Simulation summary

- MnPd2Pt8 (C2/m): r²SCAN electrons per atom (filled shells, Mn 3d) 5.5, band centre from the Fermi level (filled shells, Mn 3d) -2.83 eV, electrons per atom (filled shells, Pd 4d) 9.2, band centre from the Fermi level (filled shells, Pd 4d) -2.77 eV, electrons per atom (filled shells, Pt 5d) 8.9, band centre from the Fermi level (filled shells, Pt 5d) -3.35 eV
- Fe6Ge2Si (P-62m): r²SCAN electrons per atom (filled shells, Fe 3d) 6.9, band centre from the Fermi level (filled shells, Fe 3d) -2.86 eV, electrons per atom (filled shells, Ge 4s) 1.5, band centre from the Fermi level (filled shells, Ge 4s) -10.09 eV, electrons per atom (filled shells, Ge 4p) 3.2, band centre from the Fermi level (filled shells, Ge 4p) -4.64 eV
- Sr2AgZn3Sn4 (P-4m2): r²SCAN electrons per atom (filled shells, Sn 5p) 3.6, band centre from the Fermi level (filled shells, Sn 5p) -2.60 eV
- AgZnSn (C2/m): r²SCAN electrons per atom (filled shells, Ag 4d) 9.8, band centre from the Fermi level (filled shells, Ag 4d) -5.30 eV, electrons per atom (filled shells, Zn 3d) 10, band centre from the Fermi level (filled shells, Zn 3d) -7.84 eV, electrons per atom (filled shells, Sn 5s) 1.7, band centre from the Fermi level (filled shells, Sn 5s) -7.14 eV
- Gd2Ge2O7 (P41212): r²SCAN electrons per atom (filled shells, Ge 4p) 1.0, band centre from the valence band top (filled shells, Ge 4p) -3.52 eV, electrons per atom (filled shells, O 2p) 5.0, band centre from the valence band top (filled shells, O 2p) -1.81 eV
- Ti8O13 (R-3): r²SCAN+U electrons per atom (filled shells, Ti 3d) 2.1, band centre from the valence band top (filled shells, Ti 3d) -4.09 eV, electrons per atom (filled shells, O 2p) 5.0, band centre from the valence band top (filled shells, O 2p) -5.10 eV
- LaInF6 (Fm-3m): r²SCAN electrons per atom (filled shells, In 5p) 0.5, band centre from the valence band top (filled shells, In 5p) -2.00 eV, electrons per atom (filled shells, F 2p) 5.6, band centre from the valence band top (filled shells, F 2p) -0.86 eV
- ScPd5S (P4/mmm): r²SCAN electrons per atom (filled shells, Sc 3d) 1.6, band centre from the Fermi level (filled shells, Sc 3d) -3.08 eV, electrons per atom (filled shells, Pd 4d) 9.3, band centre from the Fermi level (filled shells, Pd 4d) -3.22 eV, electrons per atom (filled shells, S 3p) 4.4, band centre from the Fermi level (filled shells, S 3p) -5.92 eV